beta-gallium(III) oxide (space group C2/m), Fe-Zr pair (FeGa–ZrGa), charge +1, spin 5/2, on the Ga site with 6 O at a mean 2.00 Å and the Ga site with 6 O at a mean 2.00 Å, about C1 symmetry, nucleus: O with 3 Ga at 1.87 to 2.10 Å and 1 Fe at 2.05 Å, 2.05 Å from the atom with the most spin by HSE06 → p contribution to the site's PAW-sphere spin magnetisation 0.070 electrons
WCl<sub>6</sub>* dissociation into WCl<sub>5</sub>* and Cl* on the Si-terminated (112) surface of tetragonal WSi<sub>2</sub> with 4.8 preadsorbed I atoms per nm², A = 1.24 nm² by r2SCAN+rVV10//rev-vdW-DF2 (remark: the same calculation in rev-vdW-DF2 missed its lab check on clean surfaces' barriers; the saddle has no imaginary mode on a rigid slab; the layer rearranges into a higher form than its reference, and a lower one may exist; it binds differently on the clean surface) → change in apparent activation energy relative to the clean surface, both measured from the gas phase 2.43 eV
α-Al<sub>2</sub>O<sub>3</sub>(0001) slab with a fluorinated surface holding 15.3 F per nm², ligand transfer F* + BI3 → I* + BFI2, which hands I to a top Al atom (originally bonded to 3 O and 3 F), cell area 1.37 nm² by RPBE//r2SCAN+rVV10 (remark: r2SCAN+rVV10 missed its lab check on barriers; a surface atom is also pulled from its site) → reaction barrier with respect to the adsorbed reactant 2.99 eV, transition state energy with respect to the separated reactants 3.21 eV, activation energy of the reverse reaction, measured from the adsorbed products 1.52 eV, overall barrier height with desorption, max(E<sub>j</sub> − E<sub>i</sub>) for state j after state i 3.21 eV
amorphous HfO<sub>2</sub> bearing 6.7 OH groups per square nanometer, N atom (in C12H29N3Ta; bonded to C and Ta) of the adsorbed product of the step O-H* + Ta(NtBu)(NEt2)3 → O-Ta(NtBu)(NEt2)2* + HNEt2, areal coverage of 0.84 per square nanometer by r2SCAN+rVV10 (remark: one small patch, and a learned potential made the glass; the product may have lower forms) → bonded N–C distance 1.44 Å, bonded N–Ta distance 1.77 Å, vertical position with respect to the top non-H surface atom prior to adsorption 0.8 Å
rhombohedral YOF (space group R-3m), Re on Y's site, in the growth that favours it most, with chemical potentials relative to the elements of 0 eV for Re and -6.21 eV for Y by r2SCAN with HSE06 band edges (remark: not checked against measurements) → formation energy E<sub>f</sub> of the defect with charge +3 for a Fermi level at the top of the valence band -5.77 eV, formation energy E<sub>f</sub> of the defect with charge +2 for a Fermi level at the top of the valence band -4.01 eV, formation energy E<sub>f</sub> of the defect with charge +1 for a Fermi level at the top of the valence band -0.33 eV, formation energy E<sub>f</sub> of the defect with charge 0 for a Fermi level at the top of the valence band 3.72 eV, formation energy E<sub>f</sub> of the defect with charge -1 for a Fermi level at the top of the valence band 7.69 eV, formation energy E<sub>f</sub> of the defect with charge -2 for a Fermi level at the top of the valence band 13.12 eV
CoSn (space group P6/mmm), glide on (0001) with slip vector 1/3[11-20], interplanar spacing 2.10 Å at the slip plane by r2SCAN → magnitude of the slip vector 5.239 Å
step HCOOH* → CHOH* + O* on DMBD-precovered Ru(0001) (1.3 DMBD/nm²), 1.59 nm² cell, dmbd: 2,3-dimethylbutadiene by r2SCAN+rVV10//rev-vdW-DF2 (remark: the same calculation in rev-vdW-DF2 missed its lab check on clean surfaces' barriers; the clean surface's cell may differ in width) → change in apparent activation energy relative to the clean surface, both measured from the gas phase 0.11 eV
bulk InP (F-43m) in which Al substitutes for 6.25% of the In (N_Al = 1.2×10²¹ cm⁻³), ordered neutral dopants, r2SCAN+rVV10 lattice parameters of the pristine host, spin-orbit coupling neglected by LAK on r2SCAN geometries (remark: not checked against measurements) → rms electron–impurity matrix element times supercell volume at momentum transfer 1.07 Å⁻¹, 0.81 eV from the band edge 8 eV Å³